[B2GP-PLYP-D3(BJ)//ωB97X-D3(BJ)] gaseous GeClBr, name: bromochlorogermylene: vertical ionization energy = 10.10 eV
[detailed balance with unit sticking on r2SCAN+rVV10//rev-vdW-DF2] cyclo[C(CHCH3)CHCHCHCH] adsorbed on Si-terminated IrSi(011) (axes b < a < c) (remark: the same calculation in rev-vdW-DF2 missed its lab check on binding energies): log10 of the desorption rate constant in s⁻¹ (200 °C) = -8.4, log10 of the desorption rate constant in s⁻¹ (300 °C) = -3.6, log10 of the desorption rate constant in s⁻¹ (400 °C) = -0.3
[r2SCAN + spin-orbit coupling] indium triphosphide (space group R-3m, #166), r2SCAN-optimized geometry: mean Fermi velocity = 5.54 ×10⁵ m/s
[DD-RSH-CAM] ordered Sc0.125Al0.875N (space group Cm, #8), C incorporated on the Al sublattice (CAl), chemically ordered alloy, 2a site, 4 N neighbors, mean bond length 1.91 Å (remark: a charge may not be stable; this method missed its lab check): transition level above valence band (-1/-2) = 5.59 eV, transition level below conduction band (-1/-2) = 0.43 eV, transition level above valence band (-2/-3) = 5.72 eV, transition level below conduction band (-2/-3) = 0.29 eV